Co2PdPt5 (I4/mmm), uniaxial strain ∥ [001]: +2.4%, transverse dimensions constant by EAM (force field) => lowest q = 0 optical phonon frequency ν_opt (minus sign if imaginary) 62.91 cm^-1
SnN (P-62m) by SevenNet-0 (machine-learned potential) => lowest q = 0 optical phonon frequency ν_opt (minus sign if imaginary) 77.24 cm^-1
Li2ZnGeTe4 (I-4) by r²SCAN => lowest q = 0 optical phonon frequency ν_opt (minus sign if imaginary) 45.62 cm^-1
RbAuSeO2 (C2/c) by r²SCAN => lowest q = 0 optical phonon frequency ν_opt (minus sign if imaginary) 22.85 cm^-1, mean high-frequency relative permittivity 3.776, zero-frequency electronic refractive index (directional average) 1.943
MgAg2Al2 (C2/m), under biaxial strain of +2.4% in the (001) plane by PET-MAD-S 1.6 (machine-learned potential) => lowest q = 0 optical phonon frequency ν_opt (minus sign if imaginary) 71.17 cm^-1
ZrSnPtS6 (P3m1), [11-20], [1-100] shear strain component = +0.75% by HSE06+D3(BJ) => lowest q = 0 optical phonon frequency ν_opt (minus sign if imaginary) 31.05 cm^-1
Rh5Ag (P4/mmm), at 4 GPa by PBEsol => lowest q = 0 optical phonon frequency ν_opt (minus sign if imaginary) 88.36 cm^-1
Nb (Fddd), pressurized to 6 GPa by PET-MAD-S 1.6 (machine-learned potential) => lowest q = 0 optical phonon frequency ν_opt (minus sign if imaginary) 14.04 cm^-1
SiH3Br (Cmc2_1), pressurized to 3 GPa by LDA (remark: doubtful: it relaxed to a cell whose proportions differ from the given one's by over 8%) => lowest q = 0 optical phonon frequency ν_opt (minus sign if imaginary) 60.89 cm^-1
KLiRbIrH6 (F-43m) by PET-OMat-S+D3(BJ) (machine-learned potential) => lowest q = 0 optical phonon frequency ν_opt (minus sign if imaginary) -399.7 cm^-1
HfAuIn (F-43m) by PBEsol => lowest q = 0 optical phonon frequency ν_opt (minus sign if imaginary) 139.8 cm^-1, Δn (ne − no) 0.000
Al3InS4Se2 (Cm) by HSE06 => lowest q = 0 optical phonon frequency ν_opt (minus sign if imaginary) 55.41 cm^-1
Zr3S4Se2 (C2/m) by rVV10 => lowest q = 0 optical phonon frequency ν_opt (minus sign if imaginary) 56.95 cm^-1
CaPd2Sn (R-3m), +3% uniaxial strain parallel to [1-100] by HSE06 => lowest q = 0 optical phonon frequency ν_opt (minus sign if imaginary) 79.65 cm^-1
LaTaNi2Ge2 (P-3m1) by MACE-MPA-0 (machine-learned potential) => lowest q = 0 optical phonon frequency ν_opt (minus sign if imaginary) 90.85 cm^-1
CsKPdC2 (P3m1) by HSE06 => lowest q = 0 optical phonon frequency ν_opt (minus sign if imaginary) 36.03 cm^-1